Simulation summary

| crystal | space group | method | remark | magnetic moment [μ_B/atom] |
|---|---|---|---|---|
| Ni$_{2}$SeS | R3m, rhombohedral | r2SCAN+rVV10 | - | 0.0 |
| MgInSiN3 | P42nm | r2SCAN | - | 0.0 |
| CaCu$_{3}$MnTc$_{3}$O$_{12}$ | R$\bar{3}$, rhombohedral | r2SCAN+U | - | 0.1 |
| TiCu3Au2 | P63/mmc | r2SCAN | the magnetic order is undecided | 0.1 |
| BaCuGaP2 | Pnma | r2SCAN | - | 0.0 |
| AgSi$_{3}$As$_{5}$ | C2/m, monoclinic | r2SCAN+rVV10 | - | 0.0 |
| Sn$_{2}$VO$_{6}$ | C2/m, monoclinic | r2SCAN+U+rVV10 | the magnetic order is undecided | 0.1 |
| Zn3O | Pmc21 | r2SCAN | - | 0.0 |
| Y$_{2}$Ge | Ima2, orthorhombic | r2SCAN | the magnetic order is undecided | 0.0 |
| GaSbO4 | P-421m | r2SCAN | - | 0.0 |
| La$_{2}$AcMnPO$_{3}$Se | P4/nmm, tetragonal | HSE06 | - | 0.0 |
| YAl$_{3}$S$_{6}$ | P$\bar{3}$1m, trigonal | r2SCAN+rVV10 | - | 0.0 |
| NaCa$_{3}$RuO$_{6}$ | R$\bar{3}$c, rhombohedral | r2SCAN | - | 0.0 |
| B2 CsBr | - | r2SCAN | - | 0.0 |
| CrMo$_{4}$O$_{15}$ | Cm, monoclinic | r2SCAN+rVV10 | - | 0.0 |
| WMnIr2 | Pmm2 | r2SCAN | - | 0.0 |